First-principles data

rhombohedral InSiS in R-3m
functional: HSE
calculated least direct gap: 1.61 eV
calculated band gap with spin-orbit coupling: 1.61 eV

trigonal FeBiSr2Sb2O12 in P312
functional: r²SCAN
largest atomic moment: 2.33 μB
magnetisation: 0.00 T
lead of parallel spins over the best other order: -6 meV per magnetic atom

Sc2MgN in P63/mmc, (10-10) surface
functional: r²SCAN
work function: 3.4 eV

trigonal Sn2CuNi in P-3m1
functional: r²SCAN
bulk modulus: 107 GPa

tetragonal AlRu4TiGe2 in I4/mmm
functional: r²SCAN
volume: 14 Å³ per atom

monoclinic V3O in P21/m
functional: r²SCAN
largest atomic moment: 0.68 μB
magnetisation: 0.00 T
size of the spin polarisation at Fermi level: 0.00 %
lead of parallel spins over the best other order: -4.6 meV per magnetic atom

CaAl3 in Pm-3m
functional: r²SCAN
bulk modulus: 61 GPa

orthorhombic Fe2ZnRb2Te4 in Ibam
functional: r2SCAN+rVV10
net moment: 0.0 μB per atom

tetragonal Rh4Rb2SiAs3 in P4mm
functional: r²SCAN
shear modulus: 31 GPa
Young's modulus: 77 GPa

monoclinic Zr5Sc8YKCsN16(0 0 1) in P2/m, different surface termination
functional: r²SCAN
surface energy: 1.7 J/m²

monoclinic La3Ba5Sb6 in Pc
functional: r2SCAN+rVV10
net moment: 0.0 μB per atom

rhombohedral Th3AsN3 in R-3, neutral N vacancy defect (VN)
functional: r²SCAN
remark: unsure
change of the net moment by a vacancy: 0.00 μB

ZrAs2 in Pnma, (101) surface
functional: r²SCAN
work function: 4.0 eV

Hf3W2NiCu3 in I4mm
functional: r²SCAN
density: 13.71 g/cm³
energy above competing phases: 67 meV/atom
cohesive energy: 5.91 eV/atom
states at Fermi level: 0.42 per eV per atom

H2Si2C2O in P-3m1
functional: r2SCAN+rVV10
net moment: 0.0 μB per atom

monoclinic YBa31O31N in C2/m
functional: r2SCAN0
density: 6.04 g/cm³
energy above competing phases: 23 meV/atom

8H-silicon carbide in P63mc
functional: r²SCAN
hole mass in the heaviest direction: 1.49 mₑ
experiment: SiC (6H, P63mc): hole mass 1 m_e (single overall value)

Pt3B in P6322
functional: r²SCAN
net moment: 0.0 μB per atom

triclinic Pd4CdHgTe12 in P-1
functional: r2SCAN+rVV10
net moment: 0.0 μB per atom

Ti3O2 in R-3m
functional: r²SCAN
energy of formation: -2.2 eV per atom

tetragonal Zn2Ir2B in P4/mbm, face: (0 0 1)
functional: PBEsol, with faces that a learned potential relaxed and DFT didn't
formation energy of a 5 nm particle, from slabs that a learned potential relaxed and DFT didn't: -0.009 eV per atom

trigonal Ta5Zr12C16O2(0001) in P-3m1
functional: r²SCAN
surface energy: 0.1 J/m²

tetragonal niobium digermanide in I4/mmm, ISPIN = 1
functional: r²SCAN
volume: 16 Å³ per atom

Gd8Si4O19 in P1, U: 5, valence: 3
functional: r2SCAN+U, with Gd³⁺ and U = 5 eV
band gap with the 4f electrons by r2SCAN+U: 3.30 eV